Simulation summary

LiVO2 (P63/mmc) by PBEsol (remark: without LO-TO splitting) -> top optical phonon 786 cm-1
LuZrTi2P2 (I4mm), -1.5% biaxial strain in the (001) plane by MACE-MPA-0 (machine-learned potential) -> lowest optical phonon at the zone centre (negative if imaginary) 122.4 cm⁻¹